First-principles data

PBE+D3(BJ) gives a sheet of NbSTe [R3m] (3 layers) (remark: doubtful) a workfunction of 4.89 eV.
PBEsol predicts that the (11$\bar{2}$0) surface of AuCuSn$_2$ [P$\bar{3}$m1, no. 164] (d$_{slab}$ = 6.3 Å) has a workfunction of 4.43 eV.
PBE gives the (111) surface of L12 AuCu3 [Pm-3m] (6.4 Å film) a workfunction of 4.57 eV.
r2SCAN gives the (010) surface of ZrNb$_2$CN$_2$ [Immm, no. 71] (d$_{slab}$ = 6.7 Å) a workfunction of 2.77 eV.